DFT results

crystal, symmetry, theory, remark, result
Sr2ZnAl, P21/m, r2SCAN meta-GGA, -, average volume per atom 32.4 Å^3/atom
Na2SrAg2As2, R-3m, HSE06 hybrid DFT, -, calculated band gap 0.06 eV
VNiPt2, Pmmn, r2SCAN meta-GGA, -, average Bader volume of V 8.8 Å3; average Bader volume of Ni 10.5 Å3; average Bader volume of Pt 17.1 Å3
LiLuOSe, "P4/nmm, #129", r2SCAN meta-GGA, -, Vzz at the Li nucleus -0.066 ×10²¹ V/m²; (Vxx − Vyy)/Vzz at the Li site 0.00; Li quadrupolar coupling constant CQ (absolute value) 0.064 MHz; maximum lithium nuclear quadrupole resonance (NQR) frequency 0.032 MHz; Vzz at the Lu nucleus 21.3 ×10²¹ V/m²; (Vxx − Vyy)/Vzz at the Lu site 0.00
Al7Cu, "Fm-3m, #225", r2SCAN meta-GGA, -, ε2 at 3 eV excluding the intraband (Drude) term 10; ε2 at 5 eV excluding the intraband (Drude) term 3.1
simple hexagonal graphite (C), -, r2SCAN+rVV10, -, Re(ε) at 633 nm 4.4; imaginary part of the dielectric function at 633 nm 5.4
CdIO4Tc, "C2/m, #12", r2SCAN meta-GGA, -, occupation n_4d per Cd atom 9.9; normalized first moment of the occupied Cd 4d projected density of states about the VBM -7.77 eV; occupation n_4d per Tc atom 4.2; normalized first moment of the occupied Tc 4d projected density of states about the VBM -6.27 eV; occupation n_2p per O atom 4.7; normalized first moment of the occupied O 2p projected density of states about the VBM -4.03 eV
C19H15BiO4S, "P-1, #2", r2SCAN+rVV10, -, Vzz at the Bi nucleus 103 ×10²¹ V/m²; (Vxx − Vyy)/Vzz at the Bi site 0.71; Bi quadrupolar coupling constant CQ (absolute value) 1047 MHz; maximum bismuth nuclear quadrupole resonance (NQR) frequency 167 MHz; Vzz at the S nucleus -2.63 ×10²¹ V/m²; (Vxx − Vyy)/Vzz at the S site 0.79
AgBr5Mn, "P1, #1", r2SCAN+U+rVV10, -, hole density-of-states effective mass 6.3 mₑ; effective valence band density of states (300 K) 4e+20 cm⁻³; energy offset ΔE to the next same-spin valence band 0.01 eV
C20H24CdCl2N8, "P-1, #2", r2SCAN+rVV10, -, closest N–H contact distance 1.01 Å; closest C–H contact distance 1.08 Å; closest C–N contact distance 1.33 Å; closest H–Cl contact distance 2.30 Å; closest Cd–N contact distance 2.37 Å
Ga3V2Zr3, "P63/mcm, #193", r2SCAN meta-GGA, -, log-log slope of magnetic moment versus volume 2.38; bulk modulus −V(∂P/∂V) 113 GPa
BaSrZnGe, F-43m, r2SCAN meta-GGA, -, ε2 at 3 eV excluding the intraband (Drude) term 5.2; ε2 at 5 eV excluding the intraband (Drude) term 6.4
CuLaSe3Sr, "Pnma, #62", r2SCAN+rVV10, -, electron effective mass 0.56 mₑ
MgHf2, I4/mmm, r2SCAN meta-GGA, -, Vzz at the Mg nucleus -1.75 ×10²¹ V/m²; (Vxx − Vyy)/Vzz at the Mg site 0.00; Mg quadrupolar coupling constant CQ (absolute value) 8.42 MHz; maximum magnesium nuclear quadrupole resonance (NQR) frequency 2.53 MHz; Vzz at the Hf nucleus -2.40 ×10²¹ V/m²; (Vxx − Vyy)/Vzz at the Hf site 0.00
LiSe2Tb, "R-3m, #166", GW (G0W0@r2SCAN), 4f levels left out, calculated smallest direct gap 4.18 eV; Z(VBM) 0.78; Z(CBM) 0.80
GeHf, "P63/mmc, #194", r2SCAN meta-GGA, -, closest Hf–Ge contact distance 2.71 Å